Simulation summary

We ran PET-OMat-S (machine-learned potential) on InSbS4 (I-4) and found that its minimum optical phonon frequency ω$_{min}$ at the Γ point (imaginary modes negative) is 54.82 cm-1.

When TiMoPt$_6$ (#123) is calculated with PET-OMat-S (machine-learned potential), the minimum optical phonon frequency ω$_{min}$ at the Γ point (imaginary modes negative) is 76.59 cm-1.

We ran PET-OMat-S (machine-learned potential) on CoPtNi (#44) and found that its minimum optical phonon frequency ω$_{min}$ at the Γ point (imaginary modes negative) is 135.7 cm-1.

When Cs3KLi2P2 (Pm) is calculated with PET-OMat-S+D3(BJ) (machine-learned potential), the minimum optical phonon frequency ω$_{min}$ at the Γ point (imaginary modes negative) is 46.37 cm-1.

When GeRu$_2$O$_6$ (#162) is calculated with HSEsol (remark: doubtful), the minimum optical phonon frequency ω$_{min}$ at the Γ point (imaginary modes negative) is -1446 cm-1.

We ran LDA on hafnium germanate (#141) and found that its minimum optical phonon frequency ω$_{min}$ at the Γ point (imaginary modes negative) is 92.93 cm-1.

When MgCdO$_2$ (#166) (+0.8% biaxial strain parallel to (0001)) is calculated with r2SCAN, the minimum optical phonon frequency ω$_{min}$ at the Γ point (imaginary modes negative) is 160.7 cm-1, the lattice thermal conductivity at room temperature, averaged over x, y and z is 8.156 W/(m·K), the lattice thermal conductivity κ$_⊥$ (normal to c) at room temperature is 8.284 W/(m·K), the c-axis lattice thermal conductivity at room temperature is 7.902 W/(m·K) and the average lattice thermal conductivity of the isotopically pure crystal at room temperature is 8.364 W/(m·K).

When molybdenum triboride (#166) (+0.8% biaxial strain parallel to (0001)) is calculated with CHGNet 0.3.0 (machine-learned potential), the minimum optical phonon frequency ω$_{min}$ at the Γ point (imaginary modes negative) is 157.5 cm-1.

When Sr$_2$GeSiN$_4$ (#82) (in the unit cell of Ca$_2$GeSiN$_4$) is calculated with r2SCAN, the minimum optical phonon frequency ω$_{min}$ at the Γ point (imaginary modes negative) is 152.7 cm-1, the mean high-frequency relative permittivity is 4.903, the n$_∞$ (orientational average) is 2.214 and the Δn (n$_e$ − n$_o$) is -0.086.

We ran PBEsol on HfZr$_2$Pd (#123) and found that its minimum optical phonon frequency ω$_{min}$ at the Γ point (imaginary modes negative) is 92.03 cm-1, its phonon resistivity ρ$_{ph}$ perpendicular to c at room temperature is 33.40 μΩ cm, its phonon-limited resistivity along the c axis at room temperature is 39.23 μΩ cm, its electron-phonon mass enhancement parameter λ is 0.565 and its conduction-electron mean free path at room temperature is 3.789 nm.

When NiCu$_4$ (#87) is calculated with r2SCAN, the minimum optical phonon frequency ω$_{min}$ at the Γ point (imaginary modes negative) is 168.1 cm-1.

When Sn$_2$In$_2$STe$_4$ (#164) is calculated with r²SCAN+rVV10, the minimum optical phonon frequency ω$_{min}$ at the Γ point (imaginary modes negative) is -50.64 cm-1.